Computed values

Calculations on the (11-20) surface of Pb2O3 (R-3, No. 148) (film 5.8 angstroms in thickness) with r²SCAN yield a valence band maximum below the vacuum level of 5.97 eV. Calculations on the (010) surface of InGa3PAs3 (P1, No. 1) (film 6.0 angstroms in thickness) with r²SCAN yield a valence band maximum below the vacuum level of 5.29 eV. Calculations on the (11-20) surface of KZnP (P63/mmc) (6.1 Å film) with rVV10 yield a valence band maximum below the vacuum level of 4.06 eV. Calculations on the (010) surface of orthorhombic BeSiN2 (Pna21) (11.5 Å film) with rSCAN yield a valence band maximum below the vacuum level of 6.67 eV. With r2SCAN+D4, we obtain for the (110) surface of InGaNAs (Pmc2_1, No. 26) (film 13.2 angstroms in thickness) a valence band maximum below the vacuum level of 5.31 eV. With HSEsol, we obtain for the (100) surface of Li2BaSiTe4 (I-42m, No. 121) (film 15.0 angstroms in thickness) a valence band maximum below the vacuum level of 5.92 eV. Calculations on the (11-20) surface of CdGeTeO6 (P312, No. 149) (film 10.1 angstroms in thickness) with HISS yield a valence band maximum below the vacuum level of 9.10 eV. Calculations on a (100)-oriented film of HgTlCl (slab thickness of about 9 Å, indexed in the ordered cell, Cl atoms nearest the surface replaced with Br) with r²SCAN yield a valence band maximum below the vacuum level of 5.51 eV. With GAM, we obtain for the (110) surface of ordered Mg0.5Zn0.5Se (Pna2_1, No. 33) (film 10.7 angstroms in thickness) a valence band maximum below the vacuum level of 5.57 eV. Calculations on a sheet of CaOBr (C2/m) (3 layers) with LDA yield a valence band maximum below the vacuum level of 7.97 eV. Calculations on the (010) surface of GaAl2B2N5 (Imm2, No. 44) (film 21.4 angstroms in thickness) with LDA yield a valence band maximum below the vacuum level of 4.56 eV. With EV93, we obtain for the (010) surface of In2F3 (C2/m) (8.6 Å film) a valence band maximum below the vacuum level of 4.50 eV. With GGA-PBEsol, we obtain for a (100)-oriented film of Rb2AuCuTe2 (slab thickness of about 8 Å, indexed in the ordered cell, Rb atoms nearest the surface replaced with Tl) a valence band maximum below the vacuum level of 4.63 eV. Calculations on the (11-20) surface of ordered Hg0.25Zn0.75S (P3m1, No. 156) (film 7.7 angstroms in thickness) with r²SCAN yield a valence band maximum below the vacuum level of 6.29 eV. With HISS, we obtain for a (010)-oriented film of AcLaS4 (slab thickness of about 8 Å, indexed in the ordered cell, Ac atoms nearest the surface replaced with Sc) a valence band maximum below the vacuum level of 5.60 eV. Calculations on the (111) surface of Cs2CeI6 (Fm-3m, No. 225) (film 13.6 angstroms in thickness) with HSE06 yield a valence band maximum below the vacuum level of 6.39 eV.